CaCu5-type Cu5Sr by DFT (LDA) → average DOS within approximately ±0.2 eV of the Fermi level 0.489 states/eV per atom